DFT results

cuprite (cuprous oxide), ε_[111] = +1.5%, uniaxial | PBEsol | strain energy per atom 0.099 meV/atom | uniaxial stress σ (positive in tension) 0.163 GPa
Li₇O₂Cl₃ (I4/mmm) | PET-OMat-S (machine-learned potential) | bulk modulus K 44 GPa
chalcopyrite cadmium germanium arsenide, ε_[110] = +3%, uniaxial | r²SCAN | lattice constant a 6.071 Å | c-axis lattice parameter 11.09 Å | volumetric mass density 5.443 g/cc | average nearest-neighbour interatomic distance 2.496 Å | min. As–1NN distance 2.445 Å | maximum first-shell bond length around arsenic 2.682 Å [observed: unstrained CdGeAs2 (I-42d): a = 5.943 Å; unstrained CdGeAs2 (chalcopyrite, I-42d): density = 5.6 g/cm³ (pycnometric)]
RbLi₂BiBr₆ (rubidium lithium bismuth bromide) (R3̄) | AM05 | electron band mass 0.82 mₑ
intermetallic Y₂Ir₂In (Immm) | HSE06 | average DOS within approximately ±0.2 eV of the Fermi level 0.454 states/eV per atom
Mg₂PtSi (magnesium platinum silicide) (P6₃/mmc) | r²SCAN | ρph(300 K) in the ab plane 8.831 micro-ohm cm | c-axis ρe-ph at 300 K 72.32 micro-ohm cm | electron-phonon coupling parameter 0.281 | electron MFP at 300 K 17.06 nm
intermetallic AgInSn (I4mm) | PBEsol (remark: doubtful) | average DOS within approximately ±0.2 eV of the Fermi level 0.460 states/eV per atom | average Fermi velocity 10.56 10⁵ m/s
MgTlBiCl₆ (magnesium thallium bismuth chloride) (P312), biaxially strained by +2.4% in the (112̄0) plane, cell otherwise fixed | PBEsol | lowest Γ-point phonon frequency excluding acoustic modes (imaginary reported as negative) 29.94 cm^-1 | ⟨ε∞⟩ 3.434 | zero-frequency electronic refractive index (directional average) 1.853
intermetallic NbNi₂Ga (Immm) | r²SCAN | atomic volume 13.1 A^3/atom
Sc₂PBi (P6₃/mmc), +1.5% biaxial strain parallel to (112̄0) | HSE06 (remark: without LO-TO splitting) | ω_max(Γ) 295 cm^-1
NbCo (Pmma) | HISS | average DOS within approximately ±0.4 eV of the Fermi level 0.624 states/eV per atom | highest phonon frequency at q = 0 for the cell used in the calculation 237.1 cm^-1
chalcopyrite CuBSe₂, ε_[110] = -1.5%, uniaxial | r²SCAN (remark: without LO-TO splitting) | ω_max(Γ) 587 cm^-1
CdHgBe₂Te₄ (cadmium mercury beryllium telluride) (P3m1) | r²SCAN | calculated direct band gap 0.941 eV
RhNbO₄ (rhodium niobium oxide) (I4₁md) | HSE06 (remark: doubtful: it includes the strain energy of another functional's geometry) | E_form -1.99 eV per atom
CuAgB2S4 (I-4), +1.2% biaxial strain in the (100) plane | r2SCANh | calculated direct band gap 2.969 eV | strain energy per atom 2.044 meV/atom | mean biaxial stress (tension positive) 1.790 GPa
K2NaVO8 (I-42m) | r²SCAN | directional harmonic mean hole mass ⟨1/mh*⟩⁻¹ 3.581 mₑ | highest phonon frequency at q = 0 for the cell used in the calculation 958.2 cm^-1